The etch step (*O)3SiF + HCl(g) + NH3(g) → (*O)2SiClF + *OH + NH3(g) (HCl breaking the Si-O back bond, with NH3 as the proton's relay) on (101)-oriented α-cristobalite SiO$_{2}$ with 4.9 single surface silanol groups per square nanometer (A$_{cell}$ = 1.63 nm²) was studied in HSE06-D3(BJ)//r2SCAN+rVV10 (remark: not checked against measurements; a better way to the gas may need less; the product is barely a minimum), where its desorption energy E$_{des}$ of the volatile product equals 0.55 eV.